r²SCAN+U gives SrMn2O3 (strontium manganese oxide) [Immm] a computed band gap of 1.8 eV. r²SCAN+U predicts that Mg2VO3 [C2/m] has a computed band gap of 2.7 eV. r2SCAN gives barium hexafluoroplumbate(IV) [R-3m] an electronic dielectric permittivity εel (r2SCAN meta-GGA) of 2.50. HSE06 predicts that Ag3Cl2 [F-43m] has a volume of 27 Å³ per atom. r2SCAN gives HgAlCrS4 [Imma] a calculated density of 4.95 g cm⁻³, an energy relative to competing phases of 6 meV per atom and a cohesive energy per atom of 3.68 eV atom⁻¹. r2SCAN predicts that Mg7Au intermetallic [Im-3m] has an E_f of -0.1 eV atom⁻¹. r2SCAN gives CaGa4N4 [R-3m] a calculated density of 5.56 g cm⁻³ and a cohesive energy per atom of 4.28 eV atom⁻¹. HSE06 gives Lu3H2O3F [Imm2] a computed smallest direct gap of 5.31 eV. r2SCAN predicts that Sr3Os2Tc2O12 (strontium osmium technetium oxide) [P-4] has an E_f of -2.0 eV atom⁻¹. r²SCAN+rVV10 gives ThZr2Te6 [R-3] a volume of 34 Å³ per atom. HSE06 gives AlSb2S4Br [C2/m] a computed band gap of 2.0 eV. r²SCAN+U predicts that Cs2V3O8 (cesium vanadium oxide) [P4bm] has an E_f of -2.5 eV atom⁻¹. r2SCAN predicts that Li2Mg2GeO5 [Cmc21] has a net magnetization of 0.0 Bohr magnetons per atom. a learned potential, on a structure that the potential relaxed and DFT didn't predicts that LiCuZnSi (lithium copper zinc silicide) [F-43m] has a volume after relaxation with a machine-learning interatomic potential instead of DFT of 12.90 Å³ per atom, a MLFF formation energy E_form of the MLFF-optimised structure without DFT re-optimisation of -0.084 eV atom⁻¹ and a MLIP energy above competing phases (MLIP-relaxed structure, no DFT relaxation) of 104 meV per atom. r²SCAN+U gives CsFeO2 (cesium iron oxide) [C2/c] an E_f of -1.6 eV atom⁻¹. r2SCAN predicts that AgZn2InS4 (silver zinc indium sulfide) [Pc] has a net magnetization of 0.0 Bohr magnetons per atom. HSEsol gives stannite Cu2ZnGeTe4 an E_f of -0.3 eV atom⁻¹. r²SCAN+U predicts that KMnO2 (potassium manganese oxide) [C2/m] has a maximum atomic magnetic moment μ_max of 3.33 μB, a magnetic polarization J of 0.00 T and a lowest energy among non-FM spin configurations, referenced to FM of -41 meV per magnetic atom. r2SCAN predicts that ZnWMoO7 (zinc tungsten molybdenum oxide) [P21] has an E_f of -2.0 eV atom⁻¹. HSE06 predicts that zinc germanium dinitride [I-42d] has a computed band gap of 3.0 eV. Experimentally, ZnGeN2 (Pna21) has a band gap of 3.4 eV (photoluminescence). r²SCAN+rVV10 predicts that BiP6F3 [P-1] has a G-modulus of 20 GPa and an elastic modulus of 51 GPa. r2SCAN predicts that K2GeSi [C2/c] has a calculated density of 2.33 g cm⁻³, an energy relative to competing phases of 10 meV per atom and a cohesive energy per atom of 2.77 eV atom⁻¹. HSEsol predicts that Sr2Br3 (strontium bromide) [P63mc] has a computed smallest direct gap of 1.27 eV, a calculated density of 4.29 g cm⁻³ and an energy relative to competing phases of 26 meV per atom. PBE gives Co3MnO6 (cobalt manganese oxide) [R3] a calculated density of 6.10 g cm⁻³, an energy relative to competing phases of 45 meV per atom, a cohesive energy per atom of 4.94 eV atom⁻¹ and a total density of states (TDOS) at EF of 0.44 per eV per atom. r²SCAN+U+rVV10 predicts that CsMoCl4 (cesium molybdenum chloride) [P4/mmm] has a net magnetization of 0.0 Bohr magnetons per atom. r²SCAN+U predicts that FeRh2BO6 [Pnma] has a maximum atomic magnetic moment μ_max of 3.80 μB, a magnetic polarization J of 0.00 T and a lowest energy among non-FM spin configurations, referenced to FM of -7 meV per magnetic atom. PBE gives Ni2PSe [P-6m2] a net magnetization of 0.0 Bohr magnetons per atom. r²SCAN+rVV10 predicts that Li2ZnSiS4 [I-4] has an E_f of -1.2 eV atom⁻¹. r2SCAN gives Sc3SiC [Pm-3m] a net magnetization of 0.0 Bohr magnetons per atom. r²SCAN+rVV10 gives TaTe4I [P-1] a vacuum potential step across an isolated monolayer of 0.00 eV. r²SCAN+rVV10 gives V2TeI2 [P-3m1] a computed band gap of 1.8 eV. r2SCAN predicts that CsW2O6 [Fd-3m] has a maximum atomic magnetic moment μ_max of 0.23 μB, a magnetic polarization J of 0.08 T and a modulus of the electron spin polarization P(EF) of 100 %.